Calculated properties

Formula & Space group & System & Method & Remark & Result \\
\hline
Mg4SSeTe2 & P1 & - & PET-OMAD-S (machine-learned potential) & - & G_VRH 12.80 GPa; aggregate Young's modulus Y (VRH) 34.73 GPa; maximum phonon frequency at Γ (simulation cell) 315.2 1/cm; energy measured from that of the Pm ordering with an unlike-pair fraction of 46% -8.927 meV per atom; Poisson's ratio from the Hill-averaged bulk and shear moduli 0.357; longitudinal sound speed in the polycrystalline material 4.125 km s⁻¹ \\
ZrMo2S6 & - & two-dimensional structure, with the lattice vectors of ZrSn2S6 & optB86b-vdW & - & density of states within about 0.2 eV of the Fermi energy 0.513 states/eV per atom \\
K3Au3Sb2 & R-3m & - & GGA-PBE & without LO-TO splitting & highest Γ-point phonon frequency 180 1/cm \\
spinel MnRh2O4 & - & strained +6.75% in shear between [001] and [110] & GGA-PBE & doubtful & harmonic average of the effective mass of holes over crystal directions 3.134 m_0 \\
Mg2Co3Ni3C2 & Pmmm & - & MACE-MPA-0 (machine-learned potential) & - & heat of formation -0.11 eV atom⁻¹ \\
MoSn2S6 & R-3 & uniaxial [0001] strain of -1.5%, laterally clamped & rev-vdW-DF2 & - & calculated band gap 0.00 eV \\
RbLiPb2Cl6 & P4/mmm & - & LAK & - & harmonic average of the effective mass of holes over crystal directions 0.193 m_0 \\
ordered Ta0.5Nb0.5C & P-6m2 & (0001) in-plane biaxial strain of -0.8% & LDA & - & volume 12.5 Å3/atom \\
Al8Te4Se3S & P3m1 & (0001) in-plane biaxial strain of -3.6% & r2SCAN+D3(BJ) & - & calculated direct gap Eg,dir 1.869 eV \\
Ga4C & P-43m & - & PBEsol+D3(BJ) & - & heat of formation 0.50 eV atom⁻¹ \\
In2AlBi3 & P3m1 & - & GGA-PBEsol & - & heat of formation 0.08 eV atom⁻¹ \\
MgZnPI & P3m1 & at 4 GPa & r²SCAN & - & harmonic average of the effective mass of holes over crystal directions 0.614 m_0 \\
SnSi2CGe2 & I-4m2 & (001) in-plane biaxial strain of -0.8% & GGA-PBEsol & - & perpendicular strain ε⊥ along the (001) normal 0.925 % \\
Mg3SeTe2 & P3m1 & - & r²SCAN & - & C13 26.42 GPa; C33 69.99 GPa; C44 12.48 GPa; Poisson's ratio from the Hill-averaged bulk and shear moduli 0.338; longitudinal sound speed in the polycrystalline material 4.074 km s⁻¹; polycrystalline transverse sound velocity 2.017 km s⁻¹ \\
MgZnO2 & P3m1 & - & GGA-PBE & doubtful: it includes the strain energy of another functional's geometry & heat of formation -2.02 eV atom⁻¹ \\
Ge3P4 & P31c & - & PET-MAD-S 1.6 (machine-learned potential) & without LO-TO splitting & highest Γ-point phonon frequency 405 1/cm \\